Calculated properties

Task: estimate the r2SCAN result for LiMn2Al8 (P2_1/c).
Answer: bulk modulus 74 GPa

Q: What does r2SCAN give for Cu2SiTe3 (Imm2)?
A: The bulk modulus is 58 GPa.

Q: What does r2SCAN give for Y3IrGa3 (C2/m)?
A: The bulk modulus is 86 GPa.

Q: What does r2SCAN give for Hf4CO (P21/c)?
A: The bulk modulus is 181 GPa.

Q: What does r2SCAN give for Li4GeO4 (lithium orthogermanate) (Cmcm)?
A: The bulk modulus is 91 GPa.

Q: What does r²SCAN+U give for V2(SO4)3 (divanadium trisulfate) (P2_1/c)?
A: The bulk modulus is 59 GPa.

Task: estimate the r2SCAN result for Lu2MoO6 (C2/c).
Answer: bulk modulus 138 GPa

Task: estimate the r2SCAN result for LiAg6F12 (P-1).
Answer: bulk modulus 49 GPa